Simulation summary

r2SCAN run on Y6GaSe3S2 [C2/m] finished: ε_2^inter(3 eV) = 5.4, ε_2^inter(5 eV) = 5.7
r2SCAN run on Mg7Ag [Fm-3m] finished: ε_2^inter(0.5 eV) = 59, ε_2^inter(0.75 eV) = 75, ε_2^inter(1 eV) = 54, ε_2^inter(1.25 eV) = 28, ε_2^inter(1.5 eV) = 18, ε_2^inter(2 eV) = 8.7